Computed values

* orthorhombic SnLa$_2$O in Cmcm, orthorhombic: r2SCAN meta-GGA bulk modulus 66 GPa
* tetragonal Ga$_2$CuAsS$_2$ in I-4m2, tetragonal: r2SCAN meta-GGA bulk modulus 80 GPa
* orthorhombic NbTaB in Cmcm, orthorhombic: r2SCAN+rVV10 bulk modulus 239 GPa
* orthorhombic Al$_8$SiO$_{14}$ in Pmc2$_1$, orthorhombic: r2SCAN+rVV10 bulk modulus 132 GPa
* orthorhombic Rh$_2$Nd$_3$Ge$_2$ in Pbcm, orthorhombic: r2SCAN meta-GGA bulk modulus 96 GPa
* YNiGa4 in Cmcm: r2SCAN meta-GGA bulk modulus 98 GPa
* trigonal AuNiSb$_2$ in P-3m1, trigonal: r2SCAN meta-GGA bulk modulus 103 GPa
* tetragonal Cu$_2$SrSi$_2$ in I4/mmm, tetragonal: DFT (PBEsol) bulk modulus 95 GPa
* tetragonal AgCu$_5$ in P4/mmm, tetragonal: r2SCAN meta-GGA bulk modulus 149 GPa
* rhombohedral Al$_2$AgLi$_2$ in R-3m, rhombohedral: r2SCAN meta-GGA bulk modulus 67 GPa
* PbAl2Te4 in P4/nbm: r2SCAN+rVV10 bulk modulus 33 GPa
* Mg6GaGe2 in Immm: DFT (PBEsol) bulk modulus 49 GPa
* cubic Cu$_{16}$Mg$_6$Si$_7$ in Fm-3m, cubic: r2SCAN meta-GGA bulk modulus 123 GPa
* orthorhombic SnAg$_2$Rb$_2$Te$_4$ in Fmm2, orthorhombic: r2SCAN+rVV10 bulk modulus 24 GPa
* orthorhombic NiBaGe in Pnma, orthorhombic: r2SCAN+rVV10 bulk modulus 49 GPa
* monoclinic In$_5$KS$_8$ in C2/m, monoclinic: r2SCAN+rVV10 bulk modulus 48 GPa